DFT results

Crystal & System & Theory & Remark & Result \\
\hline
Zr-site Hf at the (011) head-to-tail 90° domain boundary in ferroelectric Pca21 Hf0.5Zr0.5O2 & a twin that exchanges b and c, by the operation (a,c,b), cations ordered in planes that alternate along a, charge 0, defect at (0.5, 0.5, 0) of the non-polar parent's cell, one defect per 75 Å² of wall & r2SCAN+rVV10 & not checked against measurements & defect–domain-wall binding energy (positive = attractive) -0.004 eV; magnitude of the energy change of the defect from one domain to the other 0.002 eV \\
Ca_Al substitutional defect at the 180° DW on (10-10) in wz-AlN & zigzag IDB* wall, defect charge q = -1, A_wall = 93 Å² per defect & LDA on r2SCAN+rVV10 geometries & not checked against measurements; uncorrected for its images' field, which can attract the wall & defect–domain-wall binding energy (positive = attractive) 0.154 eV; magnitude of the energy change of the defect from one domain to the other 0.000 eV \\
Sc in place of Al paired with Sc in place of Al at the 180° domain wall on (11-20) in wurtzite AlN & the armchair inversion boundary, charge 0, defect at (0.333, 0.667, 0) and (-0.667, -0.333, 0) of the non-polar parent's cell, one defect per 107 Å² of wall & HSE06 on r2SCAN+rVV10 geometries & not checked against measurements & defect–domain-wall binding energy (positive = attractive) 0.036 eV; magnitude of the energy change of the defect from one domain to the other 0.000 eV \\
Be_Al substitutional defect at the 180° DW on (21-30) in wz-AlN & kinked IDB*, kink spacing 2½ cells, migrating by kink motion, charge state -1, one defect per 82 Å² of wall & PBEsol on r2SCAN+rVV10 geometries & not checked against measurements; uncorrected for its images' field, which can attract the wall & defect–domain-wall binding energy (positive = attractive) 0.140 eV; magnitude of the energy change of the defect from one domain to the other 0.000 eV \\
a vacancy of Ba at the 180° domain wall on (100) in tetragonal BaTiO3 & with a and b clamped to SrTiO3, charge -2, defect at (0, 0, 0) of the non-polar parent's cell, one defect per 65 Å² of wall & LDA on r2SCAN+rVV10 geometries & not checked against measurements; uncorrected for its images' field, which can attract the wall & defect–domain-wall binding energy (positive = attractive) 0.018 eV; magnitude of the energy change of the defect from one domain to the other 0.000 eV \\
polar orthorhombic Pca2₁ Hf0.5Zr0.5O2 with Al on an Hf site paired with a vacant O site at the 180° domain wall on (010) & tetragonal distortion pattern retained, polar layers in registry, alternating cation planes along [001], q = +1, defect pair at fractional coordinates (0, 0, 0) and (-0.25, -0.25, 0.25) of the nonpolar parent, 3-coordinate O site, 53 Å² of wall per pair & r2SCAN+rVV10 & not checked against measurements; the wall slides freely from some places; uncorrected for its images' field, which can attract the wall & defect–domain-wall binding energy (positive = attractive) 1.150 eV \\
polar orthorhombic Pca2₁ HfO2 with Al on an Hf site paired with a vacant O site at the 180° domain wall on (100) & DW with no tetragonal-mode reversal or polar-layer shift, charge state +1, complex at (0, 0, 0) and (0.25, -0.25, 0.25) of the nonpolar parent, 3-coordinate O site, 51 Å² of DW per complex & HSE06 on r2SCAN+rVV10 geometries & not checked against measurements; the wall slides freely from some places; the fixed cell favours places midway through a step; uncorrected for its images' field, which can attract the wall & defect–domain-wall binding energy (positive = attractive) 0.218 eV \\
Hf_Al substitutional defect at the 180° DW on (21-30) in wz-AlN & kinked IDB*, kink spacing 2½ cells, migrating by kink motion, charge state +1, one defect per 123 Å² of wall & PBEsol on r2SCAN+rVV10 geometries & not checked against measurements; uncorrected for its images' field, which can attract the wall & defect–domain-wall binding energy (positive = attractive) 0.060 eV; magnitude of the energy change of the defect from one domain to the other 0.000 eV \\
hydrogen ion (proton) bound to O at the 180° ferroelectric domain wall on (010) in polar orthorhombic (Pca2₁) HfO2 & tetragonal order parameter reversed, polar layers unshifted, local Pbca symmetry, defect charge +1, position (0.25, 0.25, 0.25) in the nonpolar reference cell, O site with CN = 4, one defect per 53 Å² of DW & LDA on r2SCAN+rVV10 geometries & not checked against measurements; the proton changes its anion as the wall passes; a lower form on the path isn't counted; uncorrected for its images' field, which can attract the wall & defect–domain-wall binding energy (positive = attractive) 0.277 eV \\
(11-20) 180° domain wall decorated with an aluminum vacancy in wurtzite AlN & one defect of charge -3 per 107 Å² of armchair inversion boundary & PBEsol on r2SCAN+rVV10 geometries & not checked against measurements; uncorrected for its images' field, which can attract the wall & defect–domain-wall binding energy (positive = attractive) 0.426 eV; magnitude of the energy change of the defect from one domain to the other 0.000 eV \\
Fe in place of Ti paired with a vacancy of O at the head-to-tail 90° domain wall on (101) in tetragonal PbTiO3 & charge +1, defect at (0.5, 0.5, 0.5) and (0.5, 0, 0.5) of the non-polar parent's cell, one defect per 89 Å² of wall & HSE06 on r2SCAN+rVV10 geometries & not checked against measurements; the periodic cell distorts the wall's potential step; uncorrected for its images' field, which can attract the wall & defect–domain-wall binding energy (positive = attractive) 0.383 eV; magnitude of the energy change of the defect from one domain to the other 0.020 eV \\
Fe in place of Al at the 180° domain wall on (21-30) in wurtzite AlN & an IDB* with a kink every 2½ cells, whose step moves those kinks, charge 0, one defect per 82 Å² of wall & LDA on r2SCAN+rVV10 geometries & not checked against measurements & defect–domain-wall binding energy (positive = attractive) 0.029 eV; magnitude of the energy change of the defect from one domain to the other 0.000 eV \\